Computed values

crystal  symmetry  case  functional  remark  result  lab value
AsClCuSc  R3m, #160  sheet, 2 monolayers  PBE+D3(BJ)  -  density of states within about 0.2 eV of the Fermi energy 0.939 states/eV per atom  -
PbCdSeTe  R3m  (11-20) surface, 4.4 Å film  HSE06@PBE  -  electron affinity (EA) 3.0 eV  -
NiSi  Pmmn, #59  (010) surface, 14.6 Å thin film  r²SCAN+rVV10  -  WF 5.0 eV  NiSi (Pnma): work function = 4.82 eV
WMo3S8  P-6m2  Re substituting for Mo (site 2 of 2), 8.33% Re  PBE+D3(BJ)  -  calculated width of the largest electronic gap close to EF 0.403 eV; calculated gap between the highest occupied and lowest unoccupied levels 0.000 eV  -
hcp Ru  -  (0001) surface, 8.6 Å thin film  r²SCAN+rVV10  -  surface energy σ 3.2 J/m^2  -
HgSSeZn  P3m1, #156  chlorine substitutional on selenium, 1 in every 9 substituted  MS2  -  calculated width of the largest electronic gap close to EF 0.521 eV; calculated gap between the highest occupied and lowest unoccupied levels 0.000 eV  -
NbRu2Ti  P4/mmm, #123  (110) surface, 6.5 Å thin film  DFT-PBE  -  WF 4.2 eV  -
GeP3  R-3m  (10-11) surface, 5.1 Å film  DFT-PBE  doubtful: it includes the strain energy of another functional's geometry  surface energy σ 0.3 J/m^2  -
Al5As4P  R3m, #160  -  DFT-HSE06  -  calculated width of the largest electronic gap close to EF 2.078 eV; calculated gap between the highest occupied and lowest unoccupied levels 2.078 eV  -
S3Se7Sn5  Cm, #8  sheet, number of layers: 1  PBE+D3(BJ)  -  cleavage energy 0.3 J/m^2  -
C3HfTa2  I4/mmm, #139  -  TPSS  -  density of states within about 0.4 eV of the Fermi energy 0.287 states/eV per atom  -
NiPtSn2Zr2  R3m, #160  (11-20) surface, 4.4 Å thin film  DFT-PBE  -  ionization energy 4.1 eV  -
Al4Cu  Immm, #71  -  EAM (force field)  -  atomic volume 14 Å³ per atom  -
Ge2RbRu2  Fddd, #70  -  MACE-MPA-0 (machine-learned potential)  -  G_VRH 28.18 GPa; Hill-averaged Young's modulus 75.55 GPa  -
Ga2SSe  -  bromine substitutional on selenium in a sheet, 1 in every 8 substituted  DFT-PBE  doubtful: the k-mesh, or the interpolation on it, may be too coarse  cell length a 3.752 Å; b 6.543 Å; ⟨d⟩ from the doped site to its 3 NNs 2.685 Å; areal strain based on area per atom 1.893 %  -
Sb4SeTe5  C2/m, #12  (010) surface, 4.2 Å thin film  DFT-PBE  doubtful: it includes the strain energy of another functional's geometry  surface energy σ 0.2 J/m^2  -
Ge9N16Si3  P1, #1  -  DFT-PBE  -  cell length a 5.912 Å; b 8.159 Å; unit-cell edge length c 8.164 Å  -
Pb2SSe  P4/mmm, #123  -  DFT-PBE  -  max. Γ phonon freq. (computed cell) 96.05 cm-1; E_mix (ref. PbS and PbSe, both Fm-3m) 12.78 meV atom⁻¹  -
N6Nb5Ta  R32, #155  -  DFT-r2SCAN  -  density of states within about 0.4 eV of the Fermi energy 0.090 states/eV per atom  -
CuOsZr2  P4/mmm, #123  -  DFT-PBE  -  atomic volume 18 Å³ per atom  -
C14 Be2Mo  -  neutral molybdenum antisite on the beryllium site (site 2 of 2), supercell of 36 atoms, under beryllium-rich conditions  PET-OMAD-S (machine-learned potential)  -  defect formation enthalpy ΔHf 3.8 eV  -
MoO6W  Pm, #6  -  GLLB-SC  -  calculated minimum vertical band gap 3.692 eV  -
O2Si  P21, #4  (100) surface, 4.3 Å thin film  non-SCC DFTB (tight binding)  -  surface energy σ 0.7 J/m^2  O2Si (amorphous): mean surface energy = 0.27 J/m² (surface enthalpy)
Co8TaTi2W  P3m1, #156  -  DFT-PBE  -  mass per unit volume 10.45 g/cm³; average nearest-neighbor distance 2.466 Å; cell length a 4.728 Å; unit-cell edge length c 7.654 Å; average distance between W and its 16 nearest neighbours 2.784 Å; average distance between Ta and its 16 nearest neighbours 2.798 Å  -
ScInGa2O6  P-3m1  (10-10) surface, 5.7 Å film  DFT-PBEsol  -  ionization energy 6.7 eV  -
Li2CdPd  Fm-3m  neutral Pd vacancy, 32-atom cell, from the pure elements  SevenNet-0 (machine-learned potential)  -  defect formation enthalpy ΔHf 1.1 eV  -
CdMgO4Zn2  Amm2, #38  (010) surface, 8.0 Å thin film  DFT (LDA)  -  WF 5.3 eV  -
C3Ta2V  Immm, #71  (001) surface, 18.6 Å thin film  DFT-PBE  -  WF 4.1 eV  -
Ag4Cd3Cu4Zn  Pmm2, #25  -  DFT-PBEsol  -  density of states within about 0.4 eV of the Fermi energy 0.342 states/eV per atom  -
ScAlB2N4  Pm  -  DFT-r2SCAN  -  effective mass of electrons 1.96 mₑ  -
Mg2SeTe3Zn2  Pm, #6  -  PET-OMAD-S (machine-learned potential)  -  atomic volume 29 Å³ per atom  -
AgInTe2  R3m  (11-20) surface, 4.7 Å film  WC  -  electron affinity (EA) 3.9 eV  -